Computed values

| crystal | space group | system | method | remark | result |
|---|---|---|---|---|---|
| cubic caesium hexafluoroplatinate(IV) | Fm-3m, No. 225 | (110) face, 6.3 Å film | PBEsol | - | surface energy σ 0.1 J/m2 |
| monoclinic Hg₂Ge₂PAs₃ | C2, No. 5 | S_As center (site 2 of 2), 16.7% S | PBEsol+D3(BJ) | - | computed HOMO-LUMO energy gap ΔE_HL 0.000 eV |
| triclinic Mg₅SbZn₃S₉ | P1, No. 1 | close pair | PBEsol | - | pair association energy (negative favors association) -1.280 eV |
| Ga₄TeSeS₂ | - | two-dimensional structure | HSEsol | doubtful | conduction band minimum below the vacuum level 3.6 eV |